| crystal | space group | system | functional | remark | formation energy [eV] |
|---|---|---|---|---|---|
| TiMo3Se8 | P-6m2 | neutral H interstitial, 36-atom cell, from the pure elements | HSE06+D3(BJ) | doubtful: it includes the strain energy of another functional's geometry | 0.15 |
| Cu14AlSn | Amm2 | neutral B interstitial, 48-atom cell, from the pure elements | r²SCAN | - | 1.71 |